tetragonal lithium aluminum tin sulfide LiAlSnS4 (I-4) by rev-vdW-DF2 => ρ_calc 2.93 g/cc, energy relative to competing phases 46 meV per atom